{"compound": "substrate-free HfO2 film with a thickness of 4 cation layers, cut parallel to the (010) plane of the polar Pca21 crystal", "system": "polar axis along c, 2 O per surface replaced by 2 F each, per 26 Å² cell", "method": "PBEsol on r2SCAN+rVV10 geometries", "remark": "not checked against measurements; it may have no barrier to the lower form; only metastable", "energy with respect to the bulk monoclinic (P21/c) phase and isolated HF and H2O molecules at 0 K [meV per cation]": -301.6}